First-principles data

- LuYIr₆B₂C₂ (P6̄m2): RPBE (remark: doubtful: the cell and its end members may not have kept one structure) energy relative to the composition-weighted average of LuYIr₆B₄ and LuYIr₆C₄ in their P6/mmm forms -6.401 meV/atom
- LuYIr₆B₃C (P6̄m2): DFT-PBE (remark: doubtful: the cell and its end members may not have kept one structure) energy relative to the composition-weighted average of LuYIr₆B₄ and LuYIr₆C₄ in their P6/mmm forms -6.035 meV/atom